Compound; Symmetry; Case; Functional; Remark; Result; observed
trigonal MoNbSSe3; P3m1, #156; +0.5% isotropic strain within the (0001) plane; GFN1-xTB (tight binding); doubtful: it relaxed to a cell whose proportions differ from the given one's by over 8%; "electronic density of states near the Fermi level (within about 0.2 eV) 0.788 states/eV per atom; E(ε) − E(0) 0.464 meV/atom; mean biaxial stress (tension positive) 0.679 GPa"; -
wurtzite InN; -; -; PBE0; -; computed band-gap energy 1.1 eV; band gap = 0.7 eV (wurtzite, 298 K, approximate)
InGa2AlSb4; Pmm2; -; TPSS; doubtful: it includes the strain energy of another functional's geometry; enthalpy of formation -0.1 eV per atom; -
orthorhombic GaPt2La2As; Imm2, #44; -; SevenNet-0 (machine-learned potential); -; lowest zone-centre optic mode frequency (negative when imaginary) 39.68 cm-1; -